Calculated properties

## Ti3Co2Cu [P-3m1]
LAK results
remark: doubtful
net spin moment: 0.1 Bohr magnetons per atom

## GaPu [Cmmm]
MACE-MPA-0 (machine-learned potential) results
bulk modulus B_0: 72 GPa

## Hg4Mg3Se7 [R3m]
HSE12 results
computed E_g^dir: 0.774 eV
direction-averaged hole mass m_h (harmonic mean): 0.214 m_e

## VMo4Sn [Cmmm]
DFT (PBEsol) results
computed E_g: 0.0 eV